a freestanding (101)-oriented Hf₀.₅Zr₀.₅O₂ thin film 8 cation layers thick, cut from the ferroelectric orthorhombic Pca2_1 phase (polar axis along c, alternating Hf and Zr planes, 4 H₂O adsorbed on each surface and 1 H⁺ transferred from the positive to the negative surface per 37 Å² cell) was studied in r²SCAN+rVV10 (remark: not checked against measurements), where its average net cation charge from Bader analysis in cation layer 1, counted from the face with positive bound charge equals 2.68 e, its average net cation charge from Bader analysis in cation layer 2, counted from the face with positive bound charge equals 2.66 e, its average net cation charge from Bader analysis in cation layer 3, counted from the face with positive bound charge equals 2.67 e, its average net cation charge from Bader analysis in cation layer 4, counted from the face with positive bound charge equals 2.67 e, its average net cation charge from Bader analysis in cation layer 5, counted from the face with positive bound charge equals 2.67 e and its average net cation charge from Bader analysis in cation layer 6, counted from the face with positive bound charge equals 2.67 e.

Within r²SCAN + a Boltzmann size-effect model, C15 ZrMo2 (Fd-3m) ((001) top surface, current along [110], single crystal with fully diffuse surfaces) (remark: not checked against measurements; its bulk resistivity comes from a calculation that missed its lab check) is found to have a 295 K resistivity of a square nanowire, 5 nm × 5 nm cross-section of 33.1 μΩ·cm, a 295 K resistivity of a square nanowire, 10 nm × 10 nm cross-section of 23.3 μΩ·cm and a 295 K resistivity of a square nanowire, 20 nm × 20 nm cross-section of 18.1 μΩ·cm.

oxygen vacancy in low-density amorphous InGaZnO₄ (5.53 g/cm³) (168-atom supercell, sample 3) was studied in HISS (remark: a learned potential made the glass; not checked against measurements; corrected for the glass's own relaxation), where its effective long-range hopping barrier with the deepest site as energy zero, charge +2 equals 1.66 eV.

Within DD-PBE0 on HSE06 geometries, Vac_Sn-F_O in cassiterite (O₂Sn) (charge -2, spin 1/2, about C1 symmetry, nucleus: Sn with 6 O at 2.06 to 2.08 Å, 3.57 Å from the atom with the most spin) (remark: the isotropic part lacks core polarization) is found to have an isotropic component of the tin-119 hyperfine tensor of 23.7 MHz and an anisotropic part (A∥ − a)/2 of the ¹¹⁹Sn hyperfine interaction of -0.85 MHz.